* InAlN2 (I-42d), compare: mixture: LDA against the same mixture formation energy with respect to competing phases (LDA) 27 meV per atom
* LiMnPO₄·6H₂O (#146), compare: mixture: LDA against the same mixture formation energy with respect to competing phases (LDA) 33 meV per atom
* InHf2NbO8 (P1), compare: mixture: LDA against the same mixture formation energy with respect to competing phases (LDA) 25 meV per atom
* potassium platinum bromide K₂PtBr₄ (#123), compare: mixture: LDA against the same mixture formation energy with respect to competing phases (LDA) 45 meV per atom
* CaCuAs (P63/mmc), compare: mixture: LDA against the same mixture formation energy with respect to competing phases (LDA) -97 meV per atom
* ScPt2Al (Fm-3m), compare: mixture: LDA against the same mixture formation energy with respect to competing phases (LDA) 64 meV per atom
* nickel aluminum silicide Ni₂AlSi (#194), compare: mixture: LDA against the same mixture formation energy with respect to competing phases (LDA) -11 meV per atom
* Pa-Ru-Sn compound Pa₂Ru₂Sn (#127), compare: mixture: LDA against the same mixture formation energy with respect to competing phases (LDA) -33 meV per atom
* tetragonal RbCrF₃ perovskite, compare: mixture: LDA against the same mixture formation energy with respect to competing phases (LDA) 149 meV per atom
* TaNCl (#59), compare: mixture: LDA against the same mixture formation energy with respect to competing phases (LDA) 35 meV per atom
* MgCN₂ (#166), compare: mixture: LDA against the same mixture formation energy with respect to competing phases (LDA) -318 meV per atom
* Ba₂(BO₃)(NO₃) (#59), compare: mixture: LDA against the same mixture formation energy with respect to competing phases (LDA) 35 meV per atom